Calculated properties

- a free-standing (111) film of 5 cation layers cut from monoclinic (P21/c) ZrO2, with 1 NH3 taken up on each face per 49 Å² cell: r2SCAN+rVV10 (remark: not checked against measurements) surface stress along the cell's 7.33 Å edge (positive if tensile) 4.20 N/m, surface stress perpendicular to the cell's 7.33 Å edge (positive if tensile) 1.53 N/m, magnitude of the shear surface stress along the cell's 7.33 Å edge 1.09 N/m